Simulation summary

The removal of one surface atom as GaBr3(g) on initially bare a-InGaZnO₄ after replacement of 3.4 O/nm² with Br (2 Br per O replaced) (surface unit cell of 1.16 nm²) was studied in rev-vdW-DF2//r2SCAN+rVV10 (remark: not checked against measurements; a rebuilt layer, which a real surface needn't reach; an upper bound; one patch of a glass that a learned potential made), where its energy of removal at the most favourable site found, using surface ligands where any are needed equals 2.96 eV.
Within r2SCAN+rVV10, the etch step (*O)3SiF + SF4(g) → (*O)2SiF2 + *OSF3 (SF4 breaking the Si-O back bond) on hydroxylated (101) face of α-cristobalite (SiO₂) bearing 4.9 Q³ silanols per nm² (1.63 nm² supercell) (remark: this method missed its lab check on barriers) is found to have an E(TS) − E(adsorbed reactants) of 1.27 eV, a saddle-point energy relative to the separated-reactant asymptote of 0.69 eV and a reverse activation energy of 0.23 eV.
Within rev-vdW-DF2, cyclo[CH2CH2CH2CHCH] adsorbed on Mo(111) is found to have a change in zero-point energy upon adsorption of -0.05 eV, a sum of net atomic Bader charges over the adsorbate of -0.74 e, a ΔΦ upon adsorption (1 adsorbate per 1.2 nm²) of -0.48 eV and a highest harmonic wavenumber of the adsorbate of 2991 cm⁻¹.
Within rev-vdW-DF2//r2SCAN+rVV10, the reaction EtOH → C2H5O* + H* (by C-H scission, with further changes of bonds; EtOH = ethanol) on bare C54-TiSi2(001) (1.57 nm² cell) (remark: r2SCAN+rVV10 missed its lab check on barriers; the slab has a lower form) is found to have an E_TS − E_IS, with the adsorbed state as initial state (IS) of 1.27 eV and a ΔE‡ relative to the separated reactants of 0.12 eV.
Within r2SCAN+rVV10 on rev-vdW-DF2 geometries, an ordered monolayer of the alkyne C20H38 (R-C≡CH → RCC* + ½ H2, R = octadecyl) on clean W(110) (3.54 molecules/nm², 1 per cell) (remark: this kind of calculation missed its lab check; such changes were mostly too negative) is found to have a work function shift relative to the uncoated surface of -1.19 eV.
Fe on Hf's site in monoclinic HfO2 (P21/c) (charge 0, spin 2, about C1 symmetry, nucleus: O with 3 Hf at 2.09 to 2.19 Å and 1 Fe at 2.26 Å, 2.26 Å from the atom with the most spin) was studied in PBEsol on HSE06 geometries (remark: the ground state is unsure), where its isotropic ¹⁷O hyperfine constant A_iso equals -10.8 MHz, its ¹⁷O dipolar hyperfine coupling T (A∥ = a_iso + 2T) equals -3.05 MHz, its ¹⁷O C_Q equals -1.41 MHz and its net spin within the atom's Voronoi cell equals 0.072 electrons.
α-boron suboxide was studied in rev-vdW-DF2, where its maximum phonon frequency without LO-TO splitting equals 1151 cm⁻¹, its zero-point vibrational energy equals 0.136 eV per atom and its S_vib at 298 K per mole of formula units equals 36.9 J/(mol K).
Within transition-state theory on r2SCAN+rVV10, the reaction O-H* + Ru(tmm)(CO)3 → O-Ru(CO)3(tmm·H)* (Ru(tmm)(CO)3 = tricarbonyl(trimethylenemethane)ruthenium) at a full inhibitor layer of (dimethylamino)trimethylsilane (bound by SiMe3(NMe2) + H* → SiC3H9* + C2H7N; 2.0 per nm²), less one molecule per cell, on β-Si₃N₄(0001) with 6.0 × 10¹⁴ cm⁻² OH and 6.0 × 10¹⁴ cm⁻² NH (supercell area 1.50 nm², p_gas = 10 Pa) (remark: not checked against measurements; the product can fall back, so it assumes a further step that takes 1 s; the slab has a lower form; with estimated vibrations) is found to have a log10(net TOF / s⁻¹) at 150 °C, without competing reactions of -9.9, a log10(net TOF / s⁻¹) at 250 °C, without competing reactions of -9.2 and a log10(net TOF / s⁻¹) at 350 °C, without competing reactions of -10.0.
an individual Ru ad-atom on Ru(0001) whose topmost layer has one in four atoms replaced by Mn was studied in GGA-PBEsol (remark: the added element's arrangement is assumed), where its minimum adatom–Ru distance in the ground-state adsorption geometry equals 2.35 Å, its adatom z coordinate at its ground-state site, with the clean surface's topmost atom at z = 0 equals 1.66 Å, its Bader charge at the most stable site equals -0.08 e and its abs(m_s) of the adatom from Hirshfeld partitioning, lowest-energy adsorption site equals 0.29 μ_B.
Within ωB97M-V/SMD//B3LYP-D4, Sc-O bond breaking by HCl(aq) in Sc₂O₃ modeled as a Sc(OH)F(H₂O)-OSc(OH)₂(H₂O) cluster (via initial addition of the incoming ligand to the metal, 1 M etchant as a preformed complex, 3 added explicit waters) (remark: this method missed its lab check; the vibrations don't confirm a saddle; includes the metal's uptake of water; the metal may hold too few waters; forms with a further bridge, which can be much lower, were left out) is found to have a ΔG of TS1 for Sc-Cl bond formation at 25 °C with respect to the separate reactants of -85.4 kJ/mol.
Within r²SCAN, lutetium-doped wurtzite AlN (33.3% of cation sites) ((0001) film, biaxial strain ε = +3%, one Al₃₂Lu₁₆N₄₈ quasirandom cell, lowest-lying unconstrained +P to −P path found, 48 f.u.) (remark: not checked against measurements) is found to have a ferroelectric switching energy barrier of 40.4 meV per formula unit.
a-InGaZnO (In:Ga:Zn = 10:1:1) (defect-free) was studied in HSE06 on r2SCAN geometries (remark: such values missed their lab check, which had only other elements; a learned potential made the glass), where its site-averaged absolute QCC (C_Q) of In-115, mean across 4 quenched structures equals 207 MHz, its average absolute indium-115 quadrupole coupling constant C_Q (smallest of 4 quenched samples) equals 201 MHz, its mean absolute ¹¹⁵In quadrupolar coupling constant C_Q (maximum of 4 quenched samples) equals 212 MHz and its scatter (1σ) of the mean size of the quadrupole coupling C_Q of ¹¹⁵In (over 4 quenched samples) equals 4 MHz.
An In atom (bonded to 5 O; to 6 O without the defect; 2.54 Å from the defect) at an O vacancy (charge +2; the missing O was bonded to 3 In; nearest metals In at 2.5 Å, In at 2.5 Å, In at 2.5 Å, In at 3.3 Å and Zn at 3.4 Å) in a-InGaZnO (In:Ga:Zn = 2:1:2) was studied in LAK on r2SCAN geometries (remark: such values missed their lab check, which had only other elements; a learned potential made the glass; includes a lasting rearrangement of the glass; the sign means little, as η is near 1), where its C_Q (e²qQ/h) of ¹¹⁵In equals -294 MHz.
The reaction Si2H6(g) + Cl* → SiH3* + SiH3Cl(g) (exchange with a surface group; the two bonds swap partners) at a surface Si atom that is rebonded to a step on Cl-terminated Si(001)-(2×1) with rebonded SB steps (surface cell area 4.73 nm²) was studied in transition-state theory on r2SCAN+rVV10 (remark: not checked against measurements), where its log10 of the number of barrier crossings per second per free site from the gas at 1 Torr, 400 °C equals -13.7, its log10 of the number of barrier crossings per second per free site from the gas at 1 Torr, 600 °C equals -10.1, its log10 of the number of barrier crossings per second per free site from the gas at 1 Torr, 800 °C equals -7.8, its log10 of the number of barrier crossings per second per free site from the gas at 1 Torr, 1000 °C equals -6.2, its log₁₀ of the first-order rate constant for reaction from the adsorbed state, in s⁻¹, at 400 °C equals -5.3 and its log₁₀ of the first-order rate constant for reaction from the adsorbed state, in s⁻¹, at 600 °C equals -1.4.
CH₂N(ads) → CH₂(ads) + N(ads) on Si-terminated tetragonal WSi₂(112) was studied in harmonic transition-state theory on optB88-vdW//rev-vdW-DF2 (remark: the same calculation in rev-vdW-DF2 missed its lab check on barriers; the surface itself rearranges), where its log10 k_fwd (s⁻¹) at 200 °C equals 2.7, its log10 k_fwd (s⁻¹) at 300 °C equals 4.5, its log10 k_fwd (s⁻¹) at 400 °C equals 5.8 and its log10 of the reverse rate coefficient in s⁻¹ per surface site at 300 °C, for unit coverages of the reacting species equals 0.1.
the aqueous cleavage of the Si-O bond of C8H24O4Si4 (SMILES C[Si]1(C)O[Si](C)(C)O[Si:1](C)(C)[O:2][Si](C)(C)O1, between its mapped atoms) by acid hydrolysis with H3O⁺ (3 added explicit waters, c(etchant) = 1 mol/L, along the associative path) was studied in ωB97M-V/SMD//B3LYP-D4 (remark: this method missed its lab check; a structure keeps a stray imaginary mode; probably too high, as the hydronium must stay beside the bond), where its ΔE_elec of TS1 (Si–O formation, H transfer) vs. separated reactants equals 17.8 kJ/mol.
Within rev-vdW-DF2, the surface reaction CH₃NCH_ads → CH₃NC_ads + H_ads on RhAl(110), Al/Rh termination (remark: not checked against measurements) is found to have an energy of reaction with all species adsorbed separately of 0.04 eV.
Within ωB97M-V//ωB97X-D3(BJ), gaseous ScBr (name: scandium monobromide) is found to have a Sc 4s contribution to the orbital occupied by the extra electron at the optimized anion geometry of 79 %, a residual weight of the relaxed anion's extra-electron orbital after projecting out the occupied free-atom shells of 15 % and a √⟨r²⟩ of the excess-electron orbital at the anion's equilibrium structure of 2.6 Å.
Within ωB97X-D3(BJ), gaseous RuH(CO)2⁺ (singlet, cation of: dicarbonylhydridoruthenium) is found to have a zero-point vibrational energy (ZPVE) of 0.704 eV, a lowest harmonic wavenumber ν̃_min of 113 cm⁻¹ and a maximum harmonic vibrational wavenumber of 2310 cm⁻¹.
a slab model of the orthorhombic Pca21 ZrO₂ (001) surface (free-standing, 4 cation layers) (polar along c, both faces bare and identified by their as-cleaved polarity) was studied in PBEsol on r2SCAN+rVV10 geometries (remark: not checked against measurements), where its bulk energy of the parent phase with respect to monoclinic P21/c bulk equals 52.3 meV per cation.
Bis(ethylbenzene)molybdenum adsorbed on a full inhibitor layer of ethanol (bound by EtOH + OH* → C2H5O* + H2O; 5.4 per nm²), less one molecule per cell, on amorphous Al₂O₃ with 7.2 OH/nm² (supercell area 1.11 nm², p_gas = 10 Pa) was studied in transition-state theory on rev-vdW-DF2//r2SCAN+rVV10 (remark: not checked against measurements; crowded by its periodic images; one patch of a glass that a learned potential made; the slab has a lower form; with estimated vibrations), where its log10 θ_eq of the intact molecule at 250 °C, neglecting reactions equals -7.3.
Within rev-vdW-DF2, adsorbed CH₃OH on Co(0001) (remark: this method missed its lab check) is found to have an E_ads (negative if bound) of -0.57 eV and a reaction energy to form it from the gases CH₄, H₂O and H₂ of 0.60 eV.
the gas-phase reaction Te(OSiMe3)2 → Te(OSiMe3) + OSiMe3 was studied in r2SCAN-D4//PBE0-D3(BJ) (remark: not checked against measurements), where its bond dissociation enthalpy (BDE) at 298 K equals 276.6 kJ/mol.
Within PBE0-D3(BJ), the gas-phase reaction BH2Ph → BH2 + Ph is found to have a R(B-C_LG) in the reactant, LG = leaving group of 1.531 Å, a Σ(Wiberg-Mayer bond orders) to the leaving ligand of 1.10, a relaxed force constant of the bond that breaks of 437 N/m, a Σq_Bader over the atoms of the leaving ligand, reactant state of -0.65 e and an electronic bond dissociation energy without fragment relaxation of 533 kJ/mol.